Simulation summary

The (Hᵢ + Li_Ga) complex in wurtzite GaN (charge 0, spin 1/2, about Cs symmetry, nucleus: Ga with 4 N at 1.94 to 1.95 Å, 4.76 Å from the atom with the most spin, mean of 2 alike) was studied in DD-PBE0 on HSE06 geometries, where its e²qQ/h for ⁶⁹Ga equals -3.44 MHz and its site spin magnetisation (Voronoi-cell integration) equals 0.003 electrons.